DFT results

Calculations on Cu2InAlO4 (space group P2/m, #10) with hybrid DFT (HSE06) yield a theoretical smallest direct gap of 2.661 eV.